Compound, Space group, Case, Method, Remark, Result
GeSeS, P21/c, interstitial H, DFT-HSE06, further charges may be stable, trap level E_t − E_v (+/-) 1.87 eV; trap depth E_c − E_t (+/-) 0.74 eV
rhombohedral TiNb3O6, R-3, -, DFT-r2SCAN, -, distance between the nearest titanium and oxygen atoms 1.87 Å; distance between the nearest niobium and oxygen atoms 2.05 Å
monoclinic Cd2ZnTe3, Cc, point defect H_i, DFT-HSE06, -, trap level E_t − E_v (+/-) 1.14 eV; trap depth E_c − E_t (+/-) 0.63 eV
LaTa3O9, Pnma, -, DFT-r2SCAN, -, energy above hull (E_hull) 0.0 meV/atom; cohesive energy E_c 7.42 eV per atom; density 8.65 g/cm^3; formation energy per atom including spin-orbit coupling -3.307 eV per atom